First-principles data

[HSE06 on r2SCAN+rVV10 geometries] monoclinic P21/c HfO₂ with 9.38% cation-site Ba doping and 4.69% of O sites vacant for charge compensation, stress-free, Hf₂₉Ba₃O₆₁ SQS supercell, one configuration (remark: not checked against measurements; a more distorted form of the stress-free polar phase is lower): offset of the highest occupied level from that of the polar Pca2_1 phase, aligned at the anions = -0.01 eV, conduction band minimum relative to that of the polar Pca21 phase (aligned at the anions) = -0.17 eV
[HSE06 on r2SCAN+rVV10 geometries] P21/c monoclinic phase of HfO₂ with Y dopants on 6.25% of cation sites and Nb co-dopants on 6.25%, stress-free, Hf₂₈Y₂Nb₂O₆₄ SQS supercell, one configuration (remark: not checked against measurements): offset of the highest occupied level from that of the polar Pca2_1 phase, aligned at the anions = 0.02 eV, conduction band minimum relative to that of the polar Pca21 phase (aligned at the anions) = -0.08 eV
[HSE06 on r2SCAN+rVV10 geometries] antipolar orthorhombic Pbca Hf₀.₅Zr₀.₅O₂ with a gadolinium cation fraction of 6.25% and a compensating oxygen-vacancy concentration of 1.56% of O sites, stress-free, Hf₁₅Zr₁₅Gd₂O₆₃ SQS supercell, one configuration (remark: not checked against measurements; 4f levels left out): offset of the highest occupied level from that of the polar Pca2_1 phase, aligned at the anions = -0.09 eV, conduction band minimum relative to that of the polar Pca21 phase (aligned at the anions) = 0.06 eV
[HSE06 on r2SCAN+rVV10 geometries] La/Ta-codoped HfO₂ in the antipolar Pbca phase, 3.12 cation% La and 3.12 cation% Ta, stress-free, Hf₃₀LaTaO₆₄ SQS supercell, one configuration (remark: not checked against measurements): offset of the highest occupied level from that of the polar Pca2_1 phase, aligned at the anions = -0.04 eV, conduction band minimum relative to that of the polar Pca21 phase (aligned at the anions) = -0.03 eV
[HSE06 on r2SCAN+rVV10 geometries] Gd-Ta co-doped Pbcn HfO₂ (6.25 cat.% Gd, 6.25 cat.% Ta), stress-free, Hf₂₈Gd₂Ta₂O₆₄ SQS supercell, one configuration (remark: not checked against measurements; 4f levels left out): offset of the highest occupied level from that of the polar Pca2_1 phase, aligned at the anions = -0.35 eV, conduction band minimum relative to that of the polar Pca21 phase (aligned at the anions) = 0.16 eV
[HSE06 on r2SCAN+rVV10 geometries] P21/c monoclinic phase of Hf₀.₅Zr₀.₅O₂ with In dopants on 3.12% of cation sites and Ta co-dopants on 3.12%, stress-free, Hf₁₅Zr₁₅InTaO₆₄ SQS supercell, one configuration (remark: not checked against measurements): offset of the highest occupied level from that of the polar Pca2_1 phase, aligned at the anions = 0.02 eV, conduction band minimum relative to that of the polar Pca21 phase (aligned at the anions) = -0.11 eV
[HSE06 on r2SCAN+rVV10 geometries] HfO₂:La,Sc (P21/c monoclinic), La on 3.12% and Sc on 3.12% of cation sites, compensating vacancies on 1.56% of O sites, stress-free, Hf₃₀LaScO₆₃ SQS supercell, one configuration (remark: not checked against measurements): offset of the highest occupied level from that of the polar Pca2_1 phase, aligned at the anions = 0.05 eV, conduction band minimum relative to that of the polar Pca21 phase (aligned at the anions) = 0.07 eV
[HSE06 on r2SCAN+rVV10 geometries] tetragonal (P42/nmc) Hf₀.₅Zr₀.₅O₂ doped with 6.25 at.% Ge (cation basis), stress-free, Hf₁₅Zr₁₅Ge₂O₆₄ SQS supercell, one configuration (remark: not checked against measurements): offset of the highest occupied level from that of the polar Pca2_1 phase, aligned at the anions = -0.08 eV, conduction band minimum relative to that of the polar Pca21 phase (aligned at the anions) = 0.31 eV
[HSE06 on r2SCAN+rVV10 geometries] monoclinic P21/c ZrO₂ with 12.5% cation-site Sm doping and 3.12% of O sites vacant for charge compensation, stress-free, Zr₂₈Sm₄O₆₂ SQS supercell, one configuration (remark: not checked against measurements; a more distorted form of the stress-free polar phase is lower; 4f levels left out): offset of the highest occupied level from that of the polar Pca2_1 phase, aligned at the anions = -0.05 eV, conduction band minimum relative to that of the polar Pca21 phase (aligned at the anions) = 0.00 eV
[HSE06 on r2SCAN+rVV10 geometries] t-phase Hf₀.₅Zr₀.₅O₂ (space group P42/nmc) with 12.5 cation% Ga and 12.5 cation% Ta, stress-free, Hf₁₂Zr₁₂Ga₄Ta₄O₆₄ SQS supercell, one configuration (remark: not checked against measurements): offset of the highest occupied level from that of the polar Pca2_1 phase, aligned at the anions = -0.14 eV, conduction band minimum relative to that of the polar Pca21 phase (aligned at the anions) = -0.02 eV
[HSE06 on r2SCAN+rVV10 geometries] In/Nb-codoped HfO₂ in the antipolar Pbca phase, 12.5 cation% In and 12.5 cation% Nb, stress-free, Hf₂₄In₄Nb₄O₆₄ SQS supercell, one configuration (remark: not checked against measurements): offset of the highest occupied level from that of the polar Pca2_1 phase, aligned at the anions = -0.03 eV, conduction band minimum relative to that of the polar Pca21 phase (aligned at the anions) = -0.11 eV
[HSE06 on r2SCAN+rVV10 geometries] t-phase ZrO₂ (space group P42/nmc) with 12.5 cation% Sc and 12.5 cation% Ta, stress-free, Zr₂₄Sc₄Ta₄O₆₄ SQS supercell, one configuration (remark: not checked against measurements): offset of the highest occupied level from that of the polar Pca2_1 phase, aligned at the anions = -0.20 eV, conduction band minimum relative to that of the polar Pca21 phase (aligned at the anions) = 0.19 eV
[HSE06 on r2SCAN+rVV10 geometries] monoclinic (P21/c) ZrO2 with Ti on 6.25% of the cation sites, stress-free, one quasi-random Zr30Ti2O64 cell (remark: not checked against measurements): offset of the highest occupied level from that of the polar Pca2_1 phase, aligned at the anions = 0.01 eV, conduction band minimum relative to that of the polar Pca21 phase (aligned at the anions) = -0.03 eV
[HSE06 on r2SCAN+rVV10 geometries] Gd,Sc-codoped t-HfO₂ (P42/nmc) with 6.25% Gd and 6.25% Sc on the cation sublattice and 3.12% of O sites vacant for charge compensation, stress-free, Hf₂₈Gd₂Sc₂O₆₂ SQS supercell, one configuration (remark: not checked against measurements; the tetragonal cell is distorted, and is tetragonal only on average; 4f levels left out): offset of the highest occupied level from that of the polar Pca2_1 phase, aligned at the anions = -0.12 eV, conduction band minimum relative to that of the polar Pca21 phase (aligned at the anions) = 0.65 eV
[HSE06 on r2SCAN+rVV10 geometries] t-HfO₂:Y (P42/nmc) with 12.5% Y on the cation sublattice and 3.12% charge-compensating V_O on the O sublattice, stress-free, Hf₂₈Y₄O₆₂ SQS supercell, one configuration (remark: not checked against measurements; the tetragonal cell is distorted, and is tetragonal only on average): offset of the highest occupied level from that of the polar Pca2_1 phase, aligned at the anions = 0.00 eV, conduction band minimum relative to that of the polar Pca21 phase (aligned at the anions) = 0.61 eV
[HSE06 on r2SCAN+rVV10 geometries] non-polar orthorhombic (Pbcn) Hf0.5Zr0.5O2 with Pb on 3.12% of the cation sites and compensating vacancies on 1.56% of the O sites, stress-free, one quasi-random Zr16Hf15PbO63 cell (remark: not checked against measurements): offset of the highest occupied level from that of the polar Pca2_1 phase, aligned at the anions = -0.25 eV, conduction band minimum relative to that of the polar Pca21 phase (aligned at the anions) = 0.04 eV
[HSE06 on r2SCAN+rVV10 geometries] antipolar orthorhombic Pbca ZrO₂ with a strontium cation fraction of 3.12% and a compensating oxygen-vacancy concentration of 1.56% of O sites, stress-free, Zr₃₁SrO₆₃ SQS supercell, one configuration (remark: not checked against measurements): offset of the highest occupied level from that of the polar Pca2_1 phase, aligned at the anions = -0.11 eV, conduction band minimum relative to that of the polar Pca21 phase (aligned at the anions) = 0.19 eV
[HSE06 on r2SCAN+rVV10 geometries] 25 cat% Zr-doped t-HfO₂ (P42/nmc) with dopants filling, one after another, neighboring cation layers normal to the polar-phase a axis, fully relaxed Hf₂₄Zr₈O₆₄ supercell (remark: not checked against measurements): offset of the highest occupied level from that of the polar Pca2_1 phase, aligned at the anions = -0.18 eV, conduction band minimum relative to that of the polar Pca21 phase (aligned at the anions) = 0.05 eV
[HSE06 on r2SCAN+rVV10 geometries] Al,Ti-codoped t-Hf₀.₅Zr₀.₅O₂ (P42/nmc) with 12.5% Al and 6.25% Ti on the cation sublattice and 3.12% of O sites vacant for charge compensation, stress-free, Hf₁₃Zr₁₃Al₄Ti₂O₆₂ SQS supercell, one configuration (remark: not checked against measurements; a more distorted form of the stress-free polar phase is lower): offset of the highest occupied level from that of the polar Pca2_1 phase, aligned at the anions = -0.11 eV, conduction band minimum relative to that of the polar Pca21 phase (aligned at the anions) = 0.17 eV
[HSE06 on r2SCAN+rVV10 geometries] Sc/F co-doped o-HfO₂ (nonpolar Pbcn, Sc on 3.12% of cation sites, F on 1.56% of anion sites), stress-free, Hf₃₁ScO₆₃F SQS supercell, one configuration (remark: not checked against measurements): offset of the highest occupied level from that of the polar Pca2_1 phase, aligned at the anions = -0.40 eV, conduction band minimum relative to that of the polar Pca21 phase (aligned at the anions) = 0.02 eV